Calculated properties

| Compound | Symmetry | System | Functional | Nitrogen-14 hyperfine interaction tensor eigenvalue closest to zero [MHz] | Nitrogen-14 hyperfine interaction tensor eigenvalue with the middle absolute value [MHz] | Principal ¹⁴N hyperfine coupling constant of largest magnitude [MHz] | Core-polarization contribution to the ¹⁴N isotropic hyperfine coupling constant [MHz] |
|---|---|---|---|---|---|---|---|
| w-aluminum nitride | - | defect pair of an Y-on-Al substitution and a Zn-on-Al substitution, charge 0, spin 1/2, about Cs symmetry, nucleus: N with 4 Al at 1.89 to 1.90 Å, 2.99 Å from the atom with the most spin, mean of 2 alike | HSE06 | 0.28 | 0.30 | 3.97 | -1.09 |
| h-boron nitride | - | defect pair of a C-on-B substitution and a B vacancy, at the measured lattice, charge -1, spin 1/2, about Cs symmetry, nucleus: N with 3 B at 1.44 to 1.50 Å, 2.47 Å from the atom with the most spin | HSE06 | 7.49 | 7.51 | 11.4 | -1.03 |
| wurtzite GaN | P63mc | Fe on Ga's site next to Ge on Ga's site, charge +1, spin 5/2, about Cs symmetry, nucleus: N with 3 Ga at 1.94 to 1.95 Å and 1 Fe at 1.95 Å, 1.95 Å from the atom with the most spin, mean of 2 alike | HSE06 | 3.72 | 3.91 | 6.88 | -1.63 |
| beta-silicon nitride | - | Rh-on-Si substitution, charge -2, spin 3/2, about Cs symmetry, nucleus: N with 3 Si at 1.74 to 1.76 Å, 2.95 Å from the atom with the most spin | HSE06 | 2.71 | 2.77 | 5.09 | -0.59 |